* orthorhombic Ag2GeTe3 (Cmc21, No. 36), temperature: 300: Boltzmann equation in r2SCAN+rVV10 mean lattice thermal conductivity at 300 K by the Boltzmann equation in r2SCAN 0.49 W/(m K), lattice thermal conductivity in its worst direction at 300 K by the Boltzmann equation in r2SCAN 0.47 W/(m K), ratio of the best direction's lattice thermal conductivity to the worst's at 300 K by the Boltzmann equation in r2SCAN 1.06, mean width of the phonons, as a share of their frequency, at 300 K by the Boltzmann equation in r2SCAN 7.04 %, share of the lattice thermal conductivity that is tunnelling between modes at 300 K by the Boltzmann equation in r2SCAN 21.14 %
* tetragonal SiS2 (silicon disulfide) (I-4, No. 82), temperature: 300: Boltzmann equation in r2SCAN mean lattice thermal conductivity at 300 K by the Boltzmann equation in r2SCAN 1.74 W/(m K), lattice thermal conductivity in r2SCAN at 300 K in the worst direction 0.89 W/(m K), ratio of the lattice thermal conductivity in r2SCAN at 300 K in the best direction to that in the worst 3.8, mean width of the phonons, as a share of their frequency, in r2SCAN at 300 K 2.1 %, share of the lattice thermal conductivity that is tunnelling between modes at 300 K by the Boltzmann equation in r2SCAN 21.59 %
* Au2SbAsTe2 (P21/c), temperature: 300: Boltzmann equation in r2SCAN+rVV10 mean lattice thermal conductivity at 300 K by the Boltzmann equation in r2SCAN 2.54 W/(m K), lattice thermal conductivity in its worst direction at 300 K by the Boltzmann equation in r2SCAN 1.32 W/(m K), ratio of the best direction's lattice thermal conductivity to the worst's at 300 K by the Boltzmann equation in r2SCAN 2.75, mean width of the phonons, as a share of their frequency, at 300 K by the Boltzmann equation in r2SCAN 1.09 %, share of the lattice thermal conductivity that is tunnelling between modes at 300 K by the Boltzmann equation in r2SCAN 3.42 %
* tetragonal La3BiThO4Te (P4/nmm, No. 129), temperature: 300: Boltzmann equation in r2SCAN mean lattice thermal conductivity at 300 K by the Boltzmann equation in r2SCAN 5.79 W/(m K), lattice thermal conductivity in r2SCAN at 300 K in the worst direction 1.92 W/(m K), ratio of the lattice thermal conductivity in r2SCAN at 300 K in the best direction to that in the worst 4, mean width of the phonons, as a share of their frequency, in r2SCAN at 300 K 1.7 %, share of the lattice thermal conductivity that is tunnelling between modes at 300 K by the Boltzmann equation in r2SCAN 3.73 %